ωB97X-D3(BJ) run on an intermediate of the gas-phase ligand exchange MoHF5 + BH3 → MoH2F4 + BH2F, singlet, with both the old and the new bonds, off the path finished: d(Mo–F) for the bond broken by the reaction = 2.14 Å, Mayer bond order for the molybdenum–fluorine bond that undergoes cleavage in the reaction = 0.32, d(B–H) for the bond broken by the reaction = 1.37 Å, Mayer bond order for the boron–hydrogen bond that undergoes cleavage in the reaction = 0.45, r_Mo–H (bond formed during the reaction) = 1.84 Å, Mayer bond order of the Mo–H bond formed in the reaction = 0.51
ωB97X-D3(BJ) run on the reactant complex of the gas-phase ligand exchange MoF5 + BCl3 → MoClF4 + BCl2F, doublet finished: d(Mo–F) for the bond broken by the reaction = 1.81 Å, Mayer bond order for the molybdenum–fluorine bond that undergoes cleavage in the reaction = 0.95, d(B–Cl) for the bond broken by the reaction = 1.78 Å, Mayer bond order for the boron–chlorine bond that undergoes cleavage in the reaction = 1.12, r_Mo–Cl (bond formed during the reaction) = 2.78 Å, Mayer bond order of the Mo–Cl bond formed in the reaction = 0.34